{"compound": "O", "space_group": "Cmcm", "observed": "O2 (solid): refractive index = 1.25 (4 K)", "method": "rev-vdW-DF2", "onset of strong absorption (10 per μm) [eV]": 1.249, "reflectance at 589 nm [%]": 47.62, "refractive index at 589 nm": 3.253, "extinction coefficient at 589 nm": 2.599, "refractive index at 193 nm": 0.268, "extinction coefficient at 193 nm": 2.570}
{"compound": "SrKAs", "space_group": "P4/nmm", "method": "DD-RSH-CAM", "onset of strong absorption (10 per μm) [eV]": 2.642, "reflectance at 589 nm [%]": 21.60, "refractive index at 589 nm": 2.736, "extinction coefficient at 589 nm": 0.026, "refractive index at 193 nm": 1.028, "extinction coefficient at 193 nm": 1.350}
{"compound": "SnPb₃Se₃Te", "space_group": "Amm2", "system": "(001)-plane biaxial strain: -2%", "method": "TASK", "onset of strong absorption (10 per μm) [eV]": 1.739, "reflectance at 589 nm [%]": 46.53, "refractive index at 589 nm": 4.992, "extinction coefficient at 589 nm": 1.199, "refractive index at 193 nm": 0.712, "extinction coefficient at 193 nm": 1.661}
{"compound": "CS₂", "space_group": "Cmce", "system": "-2.4% (001) biaxial strain, out-of-plane dimension fixed", "method": "HLE16", "onset of strong absorption (10 per μm) [eV]": 3.696, "reflectance at 589 nm [%]": 13.09, "refractive index at 589 nm": 2.134, "extinction coefficient at 589 nm": 0.000, "refractive index at 193 nm": 1.035, "extinction coefficient at 193 nm": 0.007}
{"compound": "HgAu₂SiSe₄", "space_group": "Pmn2₁", "method": "r2SCAN meta-GGA", "onset of strong absorption (10 per μm) [eV]": 2.090, "reflectance at 589 nm [%]": 35.35, "refractive index at 589 nm": 3.864, "extinction coefficient at 589 nm": 0.498, "refractive index at 193 nm": 1.847, "extinction coefficient at 193 nm": 1.784}
{"compound": "ordered AgIn₀.₅Ga₀.₅O₂", "space_group": "P-31m", "method": "HSE06 hybrid DFT", "onset of strong absorption (10 per μm) [eV]": 4.277, "reflectance at 589 nm [%]": 14.69, "refractive index at 589 nm": 2.243, "extinction coefficient at 589 nm": 0.001, "refractive index at 193 nm": 1.621, "extinction coefficient at 193 nm": 1.359}
{"compound": "wurtzite GaAs", "space_group": "P63mc", "system": "+5.4% shear strain between [0001] and [1-100]", "observed": "unstrained GaAs (F-43m): refractive index = 3.5", "method": "DFT-LDA", "onset of strong absorption (10 per μm) [eV]": 1.996, "reflectance at 589 nm [%]": 40.80, "refractive index at 589 nm": 4.442, "extinction coefficient at 589 nm": 0.631, "refractive index at 193 nm": 1.029, "extinction coefficient at 193 nm": 2.673}
{"compound": "AlBiLa₂O₆", "space_group": "I4/m", "method": "HSE06 hybrid DFT", "onset of strong absorption (10 per μm) [eV]": 4.650, "reflectance at 589 nm [%]": 13.80, "refractive index at 589 nm": 2.182, "extinction coefficient at 589 nm": 0.000, "refractive index at 193 nm": 3.098, "extinction coefficient at 193 nm": 0.836}
{"compound": "TaSr₄SbN₂O₆", "space_group": "Amm2", "method": "DD-PBE0", "onset of strong absorption (10 per μm) [eV]": 5.331, "reflectance at 589 nm [%]": 11.61, "refractive index at 589 nm": 2.034, "extinction coefficient at 589 nm": 0.000, "refractive index at 193 nm": 2.605, "extinction coefficient at 193 nm": 0.804}
{"compound": "ZnO", "space_group": "P3m1", "system": "(0001)-plane biaxial strain: +2.4%", "observed": "unstrained ZnO (zincite, P63mc): refractive index = 2", "method": "GGA-PBEsol", "onset of strong absorption (10 per μm) [eV]": 2.467, "reflectance at 589 nm [%]": 14.23, "refractive index at 589 nm": 2.120, "extinction coefficient at 589 nm": 0.389, "refractive index at 193 nm": 2.040, "extinction coefficient at 193 nm": 0.700}
{"compound": "PtHfCa₄O₈", "space_group": "P2/m", "system": "-4.5% (010) biaxial strain, out-of-plane dimension fixed", "method": "HSE06 hybrid DFT", "onset of strong absorption (10 per μm) [eV]": 4.956, "reflectance at 589 nm [%]": 12.21, "refractive index at 589 nm": 2.075, "extinction coefficient at 589 nm": 0.000, "refractive index at 193 nm": 2.409, "extinction coefficient at 193 nm": 0.940}
{"compound": "AuS₂TaO₇", "space_group": "Cmcm", "system": "same cell size and shape as AgS₂TaO₇", "method": "r2SCAN+D3(BJ)", "onset of strong absorption (10 per μm) [eV]": 3.971, "reflectance at 589 nm [%]": 14.24, "refractive index at 589 nm": 2.211, "extinction coefficient at 589 nm": 0.035, "refractive index at 193 nm": 1.621, "extinction coefficient at 193 nm": 1.291}